Simulation summary

Compound, Space group, System, Theory, Remark, Result
an O vacancy with added Se near the interface of amorphous SiO2 on amorphous InGaZnO4 (model 2), -, 0.5 Å into the amorphous InGaZnO4 from interface 1, TASK, one site in one model; a metastable level in HSE06; the glass itself may hold the carrier; the defect moves or rebonds away from this site; includes a wider rearrangement of the stack; the same calculation in HSE06 missed its lab check, +2/+1 CTL referenced to the VBM of amorphous InGaZnO4 0.87 eV
first transition state for hydrolysis of the Ge-Si bond of the SiGe cluster model Ge(SiH3)(OH)F-SiH3 in aqueous solution, -, "3 further explicit waters, in pure water, associative path; at this point: Ge-O forms and 2 H transfers", B3LYP-D4/C-PCM, -, internuclear distance of the scissile Ge–Si bond to the leaving group 2.396 Å; magnitude of the imaginary frequency ν‡ 685 1/cm; bond-forming Ge–O distance 1.981 Å; attack angle relative to the bond to the leaving group 98 °
amorphous SiO2 with 4.1 OH per nm², -, "band of the Si-O stretch of OH bonded to Hf and Si (one mode per cell) at the reacting site before the step O-H* + O-HfBr3* → (O)2HfBr2* + HBr (earlier: HfBr4 binds at O-H and loses Br as HBr), 1.5 nm² cell", PBEsol, "not checked against measurements; one small patch, and a learned potential made the glass", IR intensity per cell with the field normal to the surface 18 km/mol
aqueous oxidation of the Si-Sb bond of SiH2(OH)-SbH2 (a cluster model of antimony-doped silicon) by ClO⁻, -, "one-step oxidation pathway at c_etchant = 1 M, model with 3 additional explicit H₂O", ωB97M-V/SMD//B3LYP-D4, "this method missed its lab check; only the oxidant's O transfer was searched, and its Cl transfer may be much faster", in vacuo electronic energy contribution to the free energy of activation at 25 °C -68.1 kJ/mol; continuum solvation contribution to the Gibbs energy of activation at 25 °C 39.8 kJ/mol; ΔZPE term of the free-energy barrier ΔG‡ at 25 °C 9.8 kJ/mol; finite-temperature enthalpy correction to the Gibbs free energy barrier (without ZPVE) at 25 °C 0.2 kJ/mol; entropic contribution (−TΔS‡) to the Gibbs free energy of activation at 25 °C 54.0 kJ/mol
"H-transfer step from adsorbed C2H2 to the Rh(100) surface, C2H2* → CHC* + H*", -, -, RPBE//rev-vdW-DF2, -, "barrier height from the adsorbed reactant to the transition state 0.84 eV; transition-state level on the energy profile, with the gas-phase reactant as zero -1.72 eV"
a-InGaO (In:Ga = 1:1), -, "H atom (neighbours Ga at 1.76 Å (which has 4 O), In at 1.86 Å (5 O); nearest O at 2.38 and 2.53 Å) at interstitial H (charge -1; as H on metal; nearest metals Ga at 1.8 Å, In at 1.9 Å, In at 3.0 Å, In at 3.6 Å and In at 3.7 Å)", r2SCAN, "such values missed their lab check, which had only other elements; a learned potential made the glass; usually not the lowest form at this charge; includes a lasting rearrangement of the glass", C_Q (e²qQ/h) of ²H 0.081 MHz; η (EFG) 0.05
a-InZnO (In:Zn = 2:1), -, "O atom (neighbours Zn at 1.88 Å (which has 5 O), Zn at 1.90 Å (4 O), In at 2.05 Å (5 O)), defect-free, melt-quenched sample 8, broadened by 1 eV, energy scale aligned to the experimental peak of ZnO", r2SCAN with half a core hole, not checked against measurements; a learned potential made the glass, O K-edge XAS peak cross-section (1st of 5 peaks) 0.65 Mb; X-ray absorption cross-section σ at the 2nd of 5 O K-edge peaks 1.00 Mb; absolute height of the 3rd of 5 oxygen K-edge absorption peaks 0.79 Mb; O K-edge XAS intensity at the top of peak 4 of 5 (as a cross section) 0.46 Mb; O K-edge XAS intensity at the top of peak 5 of 5 (as a cross section) 0.45 Mb
Ru(acac)(CO) adsorbed on Al/Ru-terminated RuAl(110), -, acac: acetylacetonate, rev-vdW-DF2, -, nearest surface Al distance from adsorbate Ru 2.38 Å; nearest-neighbour distance from adsorbate Ru to surface Ru 2.73 Å; nearest surface Ru distance from adsorbate C 2.02 Å; nearest surface Ru distance from adsorbate O 2.08 Å; nearest surface Al distance from adsorbate O 1.94 Å; longest carbon-carbon bond length in the adsorbate 1.52 Å
pristine Mo(110), -, "surface Mo atom (bonded to 10 Mo, and to O of the adsorbate; 0.2 Å above the adsorbate-free surface's top heavy atom; one of 3 alike) beside intact adsorbed Hf(OEt)4, surface coverage 0.65 nm⁻²", PBEsol ΔSCF on r2SCAN+rVV10 geometries, "its lab check passed, but had no case like this", "Mo 3d5/2 BE (vs. EF, one-point calibration to experiment) 227.94 eV; binding energy offset of the molybdenum 3d5/2 photoemission peak from the substrate's own peak 0.04 eV"
a-GaZnO (Ga:Zn = 1:1), -, "Ga atom (bonded to 4 O; 3.00 Å from the defect) at an O vacancy holding two H (charge 0; as two H on metals; the missing O was bonded to 2 Ga and 1 Zn; nearest metals Ga at 1.8 Å, Ga at 2.1 Å, Zn at 2.1 Å, Ga at 3.5 Å and Zn at 3.7 Å)", r2SCAN, such values missed their lab check; a learned potential made the glass, C_Q(⁷¹Ga) 8.7 MHz; η (EFG) 0.74
amorphous In2O3, -, "In atom (bonded to 6 O; 2.74 Å from the defect) at two interstitial H from a split H2 (charge 0; as one H on metal and a hydroxyl; the metals nearest to either H are In at 1.7 Å, In at 2.7 Å, In at 2.8 Å, In at 2.9 Å and In at 3.2 Å)", r2SCAN, not checked against measurements; a learned potential made the glass; includes a lasting rearrangement of the glass; with the core hole its sign may differ, "initial-state In 1s core-level shift (CLS) from the mean In binding energy in the defect-free film -0.20 eV; In 1s BE shift (initial state only, same atom, defective minus pristine) -0.09 eV"
"MeOH adsorbed on Ge(111), with one H on each top Ge atom", -, "molecular adsorbate, areal density 0.80 nm⁻²", r2SCAN+rVV10, -, "E_def,surf 0.01 eV; adsorbate distortion energy 0.00 eV; ΔE_int of the deformed adsorbate and slab -0.22 eV; Ec^nl contribution to E_ads -0.13 eV; zero-point vibrational energy difference upon adsorption 0.02 eV; highest harmonic vibrational frequency of the adsorbate 3772 1/cm"
second transition state in the aqueous oxidation of the Ge-Ge bond of Ge(GeH3)(OH)F-GeH3 (a cluster model of germanium) by H2O2, -, "3 further explicit waters, etchant at 1 mol/L, multistep oxidation; at this point: Ge-O forms, Ge-Ge breaks and O-O breaks", ωB97M-V/SMD//B3LYP-D4, -, Ge-Ge Wiberg bond order (bond to the leaving group) 0.71; IAO charge on the central Ge atom 1.03 e; partial charge on the leaving germanium from intrinsic atomic orbital analysis 0.31 e
"aminated monoclinic HfO2(001), with 3.8 bridging NH2 and 3.8 bridging OH per nm²", -, "those unreacted N-H bonds that were held in place (6 per cell) around the step N-H* + SiMe3(NMe2) → N-SiMe3* + HNMe2, 1.1 nm² cell", finite-field PBEsol, not checked against measurements; the product may have lower forms; each bond is taken as a local mode, total IR intensity of their stretching modes after the reaction step (electric field normal to the surface) 9 km/mol
a-InZnO (In:Zn = 1:2), -, "In atom (bonded to 3 O and 2 H; to 5 O without the defect; 1.86 Å from the defect) at an O vacancy with two H 4.1 and 4.2 Å away (charge 0; as two H on metals; the missing O was bonded to 4 In; the metals nearest to the vacant site are In at 2.3 Å, In at 2.6 Å, In at 2.6 Å, In at 2.8 Å and Zn at 3.0 Å)", LAK on r2SCAN geometries, "such values missed their lab check, which had only other elements; a learned potential made the glass", ¹¹⁵In quadrupolar coupling constant C_Q -186 MHz
a-La2Si2O7, -, "reaction Si-O + NH3 → Si-NH2 + H-O of one molecule with one Si-O bond, single typical site, bond length 1.61 Å, target Si coordination: 4 O, leaving O coordination: 1 Si and 2 La, angles to the bond at O: 95°, 139°", transition-state theory on r2SCAN+rVV10, "not checked against measurements; a learned potential made the glass; other bonds change too; includes the molecule's move from another atom, where it may react more easily; the attacked bond doesn't fully break; no tunnelling or back reaction", "lg A at 25 °C (prefactor A in s⁻¹, incl. ZPVE contribution) 15.7; lg A at 400 °C (prefactor A in s⁻¹, incl. ZPVE contribution) 14.4; lg A at 900 °C (prefactor A in s⁻¹, incl. ZPVE contribution) 14.0"
CrI(H2O)5²⁺ (aq), -, "octahedral quartet, three unpaired electrons", ωB97M-V/SMD//B3LYP-D4 with no outer waters, -, orbital energy of the HOMO -9.338 eV; E(LUMO) (may correspond to a diffuse state) -1.231 eV; continuum solvation energy -970.0 kJ/mol; dipole moment μ about the centre of mass 20.42 D
"surface reaction SiF2CH3* → CH3* + SiF2* on C54 TiSi2(131) (Si/Ti termination, a < b < c setting)", -, -, r2SCAN+rVV10//rev-vdW-DF2, not checked against measurements, "surface reaction energy ΔE, each adsorbate in its own cell 0.21 eV"
zinc-blende GaP, F-43m, "Ti on Ga's site, charge 0, spin 1/2, about D2 symmetry, nucleus: Ga with 4 P at 2.36 Å, 3.87 Å from the atom with the most spin, mean of 4 alike", HSE06, the isotropic part lacks core polarization, ⁶⁹Ga isotropic hyperfine coupling 49.9 MHz; anisotropic part (A∥ − a_iso)/2 of the ⁶⁹Ga hyperfine interaction 1.84 MHz
gas-phase dissociative electron attachment e⁻ + Co(CO)2(NO)(thf) → Co(CO)2(thf)⁻ (as loosely held pieces) + NO, -, thf: tetrahydrofuran, PBE0-D3(BJ)//ωB97X-D3(BJ), not checked against measurements; a ground state's spin is unsure, 0 K thermochemical limit for the reaction 1.49 eV
"MoO2Cl2 adsorbed on AlN(10-10) whose surface Al and N atoms each bind a single F and a single H, respectively", -, "molecular adsorbate, areal density 1.08 nm⁻²", rev-vdW-DF2//r2SCAN+rVV10, not checked against measurements, "adsorption energy, negative when adsorption is favourable -0.61 eV"
pristine Al(111), -, "surface Al atom (bonded to H and 9 Al; level with the adsorbate-free surface's top heavy atom) beside the adsorbed product of the step B2H6 → H* + B2H5* (B2H6 dissociates at its B-H bond), surface coverage 0.91 nm⁻²", PBEsol ΔSCF on r2SCAN+rVV10 geometries, "its lab check passed, but had no case like this; the product may have lower forms", "Al 2p3/2 BE (vs. EF, one-point calibration to experiment) 72.78 eV; binding energy offset of the aluminum 2p3/2 photoemission peak from the substrate's own peak 0.14 eV"
amorphous In-Ga-Zn-O (In:Ga:Zn = 2:1:2), -, "H atom (neighbours Zn at 1.61 Å (which has 3 O), Ga at 1.84 Å (3 O); nearest O at 2.48 and 2.54 Å) at an O vacancy holding one H (charge -1; as H on metal; the missing O was bonded to 1 In, 1 Ga and 1 Zn; nearest metals Ga at 1.5 Å, Zn at 1.9 Å, In at 2.0 Å, Zn at 3.4 Å and Zn at 3.7 Å)", LAK on r2SCAN geometries, "such values missed their lab check, which had only other elements; a learned potential made the glass; it may ionize in a larger cell; metals trap two of the electrons, and in HSE06 such forms are almost never as stable as charge +1", C_Q (e²qQ/h) of ²H 0.064 MHz; η (EFG) 0.41
amorphous Al2O3 with 7.2 OH per nm², -, "O atom (bonded to C and Si, and to Al of the surface) of intact adsorbed Si(OEt)4, coverage 0.45 per nm²", HSE06 ΔSCF on r2SCAN+rVV10 geometries, "not checked against measurements; one small patch, and a learned potential made the glass; the surface is metastable, as it has a lower form", O 1s core-level shift relative to O bonded to C and Si in gas-phase TEOS 1.06 eV
gaseous MoH2F2, -, name: difluorodihydridomolybdenum, binary-encounter-Bethe (BEB) theory on G0W0 levels//ωB97X-D3(BJ), not checked against measurements; a ground state's spin is unsure, total ionisation cross section σ_ion for 70 eV electrons 7.95 Å²; total ionisation cross section σ_ion for 100 eV electrons 8.10 Å²; total ionisation cross section σ_ion for 200 eV electrons 6.96 Å²; total ionisation cross section σ_ion for 500 eV electrons 4.38 Å²; total ionisation cross section σ_ion for 1000 eV electrons 2.74 Å²
CoSi, P213, "freestanding [111]-oriented nanowire, 1.32 nm in diameter,, wire stoichiometry Co49Si49, 98-atom 1D unit cell, axial current, 300 K, resolved by projection on spheres around the atoms", r2SCAN, "magnetic here, unlike the bulk, perhaps spuriously; very sensitive to the Fermi level", ballistic conductance fraction at undercoordinated sites 55.0 %
an N vacancy with added H near the interface of HfO2 on GaN(0001), -, "1.5 Å into the GaN from interface 1, the Ga face, (0001), of GaN against HfO2", HISS, one site in one model; a metastable level in HSE06; the passivant doesn't stay bonded at the defect; includes a wider rearrangement of the stack; its depth differs with its charge; the same calculation in HSE06 missed its lab check, +4/+3 CTL relative to the GaN VBM 3.54 eV; +3/+2 CTL relative to the GaN VBM 1.56 eV; +2/+1 CTL relative to the GaN VBM 3.92 eV
"bilayer of BP on MoSSe in AbA Ba stacking (sites lettered from the bottom, anions upper case, MoSSe as S-Mo-Se from the bottom)", -, "atomic planes listed from the bottom, A/B/C for anions, layers strained to share one in-plane unit cell", rev-vdW-DF2, not checked against measurements, E_VBM − E_vac (top side) -5.350 eV; conduction band minimum relative to the top vacuum level -4.394 eV
a-GaZnO (Ga:Zn = 5:1), -, "O atom (bonded to 1 Ga and 2 Zn; 3.56 Å from the defect) at interstitial H (charge +1; as a hydroxyl; nearest metals Ga at 2.3 Å, Zn at 2.3 Å, Ga at 2.6 Å, Ga at 2.7 Å and Ga at 2.8 Å)", r2SCAN, "not checked against measurements; a learned potential made the glass; includes a lasting rearrangement of the glass; without the cell's charged background, about 0.2 eV higher per unit of positive charge; with the core hole its sign may differ", "initial-state O 1s core-level shift (CLS) from the mean O binding energy in the defect-free film -0.48 eV; O 1s BE shift (initial state only, same atom, defective minus pristine) -0.09 eV"
elementary step COH* → OH* + C* on the Si-terminated ZrSi2(021) slab (lattice axes c < a < b), -, -, RPBE//rev-vdW-DF2, not checked against measurements, "surface reaction energy ΔE, each adsorbate in its own cell -1.83 eV"
single Fe adatom at a triangular-microfacet step edge (B step) on the (111) face of Pd, -, -, transition-state theory on r2SCAN+rVV10 with PBEsol's prefactor, "this method missed its lab check on barriers; the adatom is metastable, as it's lower once it enters or rearranges the surface; the slab's magnetism may be an artefact; the prefactor is assumed, and may be tenfold off", per-path rate constant for interlayer exchange down the step at 25 °C 1.5e+11 s⁻¹
a-InGaO (In:Ga = 2:1), -, "In atom (neighbours O at 2.11, 2.20, 2.38, 2.39, 2.48 and 2.60 Å; H at 1.75 Å; nearest metal In at 3.06 Å; 1.75 Å from the defect) at interstitial H (charge -1; as H on metal; nearest metals In at 1.7 Å, Ga at 2.6 Å, In at 2.8 Å, In at 3.0 Å and In at 3.4 Å)", r2SCAN, "such values missed their lab check, which had only other elements; a learned potential made the glass; usually not the lowest form at this charge; includes a lasting rearrangement of the glass", ¹¹⁵In quadrupolar coupling constant C_Q -346 MHz; η (EFG) 0.85